Simulation summary

Within r2SCAN meta-GGA, a neutral vacancy on the As sublattice in CuNaAs [P63/mmc] (simulation box of 24 atoms) (remark: doubtful) is found to have a DOS near EF (about ±0.4 eV) of 0.389 states/eV per atom.
Within GGA-PBE, Hg substituting for Al (site 2 of 3) in TaAl5 [P6322] (3.33% Hg) is found to have a DOS near EF (about ±0.4 eV) of 0.463 states/eV per atom.
C substituting for N in ZrN [P63/mmc] (under +0.8% of biaxial strain in the (0001) plane, 1 in 18) was studied in LAK, where its DOS near EF (about ±0.4 eV) equals 0.245 states/eV per atom.
Ni2Co3Si10 [R-3m] was studied in r2SCAN meta-GGA, where its DOS near EF (about ±0.4 eV) equals 0.211 states/eV per atom.